DFT results

Compound; Functional; Remark; Minimum energy thermochemically required for the reaction at 0 K [eV]
reaction HfHF2(g) + e⁻ → HfHF(g) + F⁻(g); PBE0-D3(BJ)//ωB97X-D3(BJ); not checked against measurements; 3.75